Task: estimate the DFT-HSE06 result for LiAuF₄ [I4/mcm, No. 140].
Answer: lowest q = 0 optical phonon frequency ν_opt (minus sign if imaginary) -155.8 1/cm

Task: estimate the r2SCAN+rVV10 result for ZrMoSe₃Te [P3m1, No. 156] (at 2 gigapascals).
Answer: lowest q = 0 optical phonon frequency ν_opt (minus sign if imaginary) 24.93 1/cm